Task: estimate the RPBE//rev-vdW-DF2 result for the reaction Mo(NH3)Cl* → Mo(NH3)* + Cl* on Mo/N-terminated β-Mo2N(001) (remark: the top lies below the separated reactants or products).
Answer: activation barrier relative to the adsorbed reactant 0.24 eV

Q: What does optB88-vdW//rev-vdW-DF2 give for cyclo[CH(SiH2)CHCHCHCH]* -> (Cp)* + SiH2* on Si-terminated Mo3Si(110) (remark: the same calculation in rev-vdW-DF2 missed its lab check)?
A: The activation barrier relative to the adsorbed reactant is 0.29 eV.

Task: estimate the RPBE//rev-vdW-DF2 result for decomposition of adsorbed Ru(C2H5)(CO) to adsorbed Ru(C2H5) and adsorbed CO on the Ru(0001) surface.
Answer: activation barrier relative to the adsorbed reactant 0.26 eV

Task: estimate the optB88-vdW//rev-vdW-DF2 result for the reaction SiF2* → SiF* + F* on Si-terminated C54-TiSi2(111) precovered with 17.6 Si per nm² (1.36 nm² cell) (remark: the same calculation in rev-vdW-DF2 missed its lab check on clean surfaces' barriers; the surface itself rearranges; the layer rearranges into a lower form than its reference; the layer has a lower arrangement that the search missed; the barrier may be far too high, as the path may not begin at the reactant's lowest pose; the search may have missed a lower arrangement of the layer).
Answer: activation barrier relative to the adsorbed reactant 1.51 eV and activation barrier for the back reaction starting from separately adsorbed products 1.31 eV

Q: What does rev-vdW-DF2 give for the surface reaction SiI2N(C(CH3)(NCH(CH3)2))(CH(CH3)2)(ads) → iPr-amd(ads) + SiI2(ads) on the Ni/Si termination of NiSi(111) (iPr-amd: N,N'-diisopropylacetamidinate) (remark: this method missed its lab check; close to its periodic image, so may depend on the cell's size; further bonds break past the saddle)?
A: The activation barrier relative to the adsorbed reactant is 0.85 eV.

Q: What does optB88-vdW//rev-vdW-DF2 give for the reaction CH3NH* → CH2NH* + H* on N-terminated ε-TaN(10-11) (remark: the same calculation in rev-vdW-DF2 missed its lab check)?
A: The activation barrier relative to the adsorbed reactant is 1.02 eV.

Q: What does r2SCAN+rVV10//rev-vdW-DF2 give for the reaction CH3C(CH)NC* → CH3C(C)NC* + H* on Ni(111) (remark: the same calculation in rev-vdW-DF2 missed its lab check)?
A: The activation barrier relative to the adsorbed reactant is 0.53 eV.

Q: What does rev-vdW-DF2 give for the reaction AlH2(N(CH3)3)* → AlH2* + N(CH3)3* on Al-terminated Al3Ta(110) (remark: this method missed its lab check)?
A: The activation barrier relative to the adsorbed reactant is 0.66 eV.